Simulation summary

Q: What does ωB97M-V/SMD//B3LYP-D4 with no outer waters and a literature proton hydration energy give for the aqueous equilibrium [La(SO4)(H2O)8]⁺ ⇌ [La(SO4)(OH)(H2O)6] + H2O + H⁺ (ligand, in any protonation state: sulfate) (remark: this method missed its lab check; the method's mean absolute error on like measurements is 4.1 log units)?
A: The pKa at 25 °C is 11.1 and the standard Gibbs energy of reaction at 25 °C is 63.2 kJ/mol.

Q: What does ωB97M-V/C-PCM//B3LYP-D4 with no outer waters and a literature proton hydration energy give for the aqueous-phase deprotonation reaction [Hf(C$_{2}$H$_{5}$NO$_{2}$)(OH)$_{2}$(H$_{2}$O)$_{3}$]²⁺ → [Hf(C$_{2}$H$_{4}$NO$_{2}$)(OH)$_{2}$(H$_{2}$O)$_{3}$]⁺ + H⁺ (ligand, in any protonation state: glycinate) (remark: the same calculation in ωB97M-V/SMD missed its lab check)?
A: The pKa at 25 °C is -3.0.

Q: What does PBE0-D3(BJ)/SMD//B3LYP-D4 with no outer waters and a literature proton hydration energy give for the aqueous equilibrium [Pt(SO4)(H2O)3] ⇌ [Pt(SO4)(OH)(H2O)2]⁻ + H⁺ (ligand, in any protonation state: sulfate) (remark: the same calculation in ωB97M-V/SMD missed its lab check; the method's mean absolute error on like measurements is 4.1 log units)?
A: The pKa at 25 °C is 3.6.

Q: What does r²SCAN-D4/SMD//B3LYP-D4 with no outer waters and a literature proton hydration energy give for the aqueous equilibrium [Pd(C2O4)(H2O)2] ⇌ [Pd(C2O4)(OH)(H2O)]⁻ + H⁺ (ligand, in any protonation state: oxalate) (remark: the same calculation in ωB97M-V/SMD missed its lab check; the method's mean absolute error on like measurements is 4.0 log units)?
A: The pKa at 25 °C is 5.1.

Q: What does ωB97M-V/SMD//B3LYP-D4 with no outer waters and a literature proton hydration energy give for the aqueous equilibrium [Fe(C3H2O4)(H2O)4] ⇌ [Fe(C3H2O4)(OH)(H2O)2]⁻ + H2O + H⁺ (ligand, in any protonation state: malonate) (remark: this method missed its lab check; the method's mean absolute error on like measurements is 4.1 log units)?
A: The pKa at 25 °C is 8.4 and the standard Gibbs energy of reaction at 25 °C is 47.7 kJ/mol.

Q: What does PBE0-D3(BJ)/SMD//B3LYP-D4 with 12 explicit outer waters give for H⁺ release from [CeF2(H2O)6]²⁺ yielding [CeF2(OH)(H2O)4]⁺ + H2O in water (remark: the same calculation in ωB97M-V/SMD missed its lab check; the method's mean absolute error on like measurements is 2.2 log units)?
A: The pKa at 25 °C is -0.1.

Task: estimate the PBE0-D3(BJ)/SMD//B3LYP-D4 with 12 explicit outer waters result for the acid dissociation [Al(C$_{10}$H$_{13}$N$_{2}$O$_{8}$)(H$_{2}$O)] ⇌ [Al(C$_{10}$H$_{12}$N$_{2}$O$_{8}$)]⁻ + H$_{2}$O + H⁺ in aqueous solution (ligand, in any protonation state: ethylenediaminetetraacetate) (remark: the same calculation in ωB97M-V/SMD missed its lab check; the method's mean absolute error on like measurements is 2.2 log units).
Answer: pKa at 25 °C 1.1

Task: estimate the ωB97M-V/C-PCM//B3LYP-D4 with no outer waters and a literature proton hydration energy result for the aqueous equilibrium [La(C6H6O7)(H2O)7]⁺ ⇌ [La(C6H5O7)(H2O)6] + H2O + H⁺ (ligand, in any protonation state: citrate) (remark: the same calculation in ωB97M-V/SMD missed its lab check).
Answer: pKa at 25 °C -2.6

Q: What does PBE0-D3(BJ)/SMD//B3LYP-D4 with 12 explicit outer waters give for the loss of H⁺ from the neutral complex [Ag(CH$_{2}$N$_{5}$)(H$_{2}$O)] to give [Ag(CH$_{2}$N$_{5}$)(OH)]⁻ in water (ligand, in any protonation state: 5-aminotetrazolate) (remark: the same calculation in ωB97M-V/SMD missed its lab check; the method's mean absolute error on like measurements is 2.2 log units)?
A: The pKa at 25 °C is 8.5.

Task: estimate the ωB97M-V/C-PCM//B3LYP-D4 with no outer waters and a literature proton hydration energy result for the formation of neutral [Sn(C$_{3}$H$_{2}$O$_{4}$)(H$_{2}$O)$_{2}$] plus H$_{2}$O and H⁺ from the [Sn(C$_{3}$H$_{3}$O$_{4}$)(H$_{2}$O)$_{3}$]⁺ cation in water (ligand, in any protonation state: malonate) (remark: the same calculation in ωB97M-V/SMD missed its lab check).
Answer: pKa at 25 °C -4.8

Q: What does DLPNO-CCSD(T)/CBS//B3LYP-D4 plus ωB97M-V/SMD solvation with no outer waters and a literature proton hydration energy give for the aqueous equilibrium [Cd(C6H4O2)(H2O)3] ⇌ [Cd(C6H4O2)(OH)(H2O)]⁻ + H2O + H⁺ (ligand, in any protonation state: catecholate) (remark: the same calculation in ωB97M-V/SMD missed its lab check; the method's mean absolute error on like measurements is 4.4 log units)?
A: The pKa at 25 °C is 12.3.

Q: What does r²SCAN-D4/SMD//B3LYP-D4 with no outer waters and a literature proton hydration energy give for H⁺ release from [Ga(C$_{2}$H$_{3}$N$_{3}$)$_{2}$(H$_{2}$O)$_{4}$]³⁺ to form [Ga(C$_{2}$H$_{3}$N$_{3}$)$_{2}$(OH)(H$_{2}$O)$_{3}$]²⁺ in aqueous solution (ligand, in any protonation state: 1,2,4-triazole) (remark: the same calculation in ωB97M-V/SMD missed its lab check; the method's mean absolute error on like measurements is 4.0 log units)?
A: The pKa at 25 °C is -1.9.

Task: estimate the r²SCAN-D4/SMD//B3LYP-D4 with 12 explicit outer waters result for [Mg(HSO$_{4}$)(H$_{2}$O)$_{5}$]⁺(aq) = [Mg(SO$_{4}$)(H$_{2}$O)$_{5}$](aq) + H⁺(aq) (ligand, in any protonation state: sulfate) (remark: the same calculation in ωB97M-V/SMD missed its lab check; the method's mean absolute error on like measurements is 2.6 log units).
Answer: pKa at 25 °C -0.9

Task: estimate the r²SCAN-D4/SMD//B3LYP-D4 with 12 explicit outer waters result for the aqueous-phase deprotonation reaction [Zr(C$_{6}$H$_{6}$O$_{7}$)(H$_{2}$O)$_{5}$]²⁺ → [Zr(C$_{6}$H$_{5}$O$_{7}$)(H$_{2}$O)$_{5}$]⁺ + H⁺ (ligand, in any protonation state: citrate) (remark: the same calculation in ωB97M-V/SMD missed its lab check; the method's mean absolute error on like measurements is 2.6 log units).
Answer: pKa at 25 °C -2.4

Q: What does r²SCAN-D4/SMD//B3LYP-D4 with no outer waters and a literature proton hydration energy give for the conversion of aqueous [GeF(H$_{2}$O)$_{2}$]⁺ and H$_{2}$O into [GeF(OH)(H$_{2}$O)$_{2}$] and H⁺ (remark: the same calculation in ωB97M-V/SMD missed its lab check; the method's mean absolute error on like measurements is 4.0 log units)?
A: The pKa at 25 °C is -2.6.

Q: What does PBE0-D3(BJ)/SMD//B3LYP-D4 with 12 explicit outer waters give for the equilibrium [La(HSO$_{4}$)(H$_{2}$O)$_{7}$]²⁺ + H$_{2}$O ⇌ [La(SO$_{4}$)(H$_{2}$O)$_{8}$]⁺ + H⁺ in aqueous solution (ligand, in any protonation state: sulfate) (remark: the same calculation in ωB97M-V/SMD missed its lab check; the method's mean absolute error on like measurements is 2.2 log units)?
A: The pKa at 25 °C is -1.0.